DFT-PBEsol gives the neutral O vacancy (V(O)) (site 6 of 8) in Ti3GeO8 (No. 8) (36-atom supercell) (remark: doubtful: the cell isn't fully relaxed) a calculated maximum gap around the Fermi energy of 2.623 eV and a calculated energy separation between the highest filled and lowest empty states of 0.000 eV.

DFT-r2SCAN predicts that wurtzite CdS (P63mc) has a calculated maximum gap around the Fermi energy of 1.632 eV and a calculated energy separation between the highest filled and lowest empty states of 1.632 eV. Experiment gives it a band gap of 2.42 eV (bulk).

RPBE gives Ru substituting for Ti in a sheet of Ti2Cl3Br3 (1 in 8) (remark: doubtful: the cells may differ in a second way, such as a distortion that only some of them made, so their differences needn't come from the stated change) a calculated maximum gap around the Fermi energy of 0.374 eV.

mBJ predicts that HfZr2TiO8 (P-42m) has a calculated maximum gap around the Fermi energy of 4.258 eV and a calculated energy separation between the highest filled and lowest empty states of 4.258 eV.

GFN1-xTB (tight binding) gives Si-site Ge (Ge(Si)) (site 2 of 5) in SnSi5C6 (No. 156) (1-in-20 replacement) a calculated maximum gap around the Fermi energy of 2.015 eV and a calculated energy separation between the highest filled and lowest empty states of 2.015 eV.

rVV10 gives Pb-site Sb (Sb(Pb)) in SnPbSSe (No. 26) (x_Sb = 25%) a calculated maximum gap around the Fermi energy of 0.285 eV and a calculated energy separation between the highest filled and lowest empty states of 0.000 eV.

r²SCAN+D3(BJ) predicts that Se-site As (As(Se)) in potassium sodium selenide KNaSe (No. 216) (1-in-8 replacement) has a calculated maximum gap around the Fermi energy of 1.572 eV and a calculated energy separation between the highest filled and lowest empty states of 0.000 eV.

DFT-r2SCAN gives GeSi7 (No. 160) a calculated maximum gap around the Fermi energy of 0.762 eV and a calculated energy separation between the highest filled and lowest empty states of 0.762 eV.

DFT-PBEsol gives In-site Pb (Pb(In)) in indium aluminum oxide InAl3O6 (No. 146) (1-in-4 replacement) a calculated maximum gap around the Fermi energy of 1.808 eV and a calculated energy separation between the highest filled and lowest empty states of 0.000 eV.

r²SCAN+rVV10 predicts that Cr-site Co (Co(Cr)) in CrAlO2Cl2 (No. 25) (1-in-4 replacement) (remark: doubtful) has a calculated maximum gap around the Fermi energy of 1.169 eV.

rVV10 gives Sc2Ge2Te5 (No. 164) a calculated maximum gap around the Fermi energy of 0.726 eV and a calculated energy separation between the highest filled and lowest empty states of 0.726 eV.

DFT-PBEsol predicts that HfZrTi2O8 (Cm) has a calculated maximum gap around the Fermi energy of 2.892 eV and a calculated energy separation between the highest filled and lowest empty states of 2.892 eV.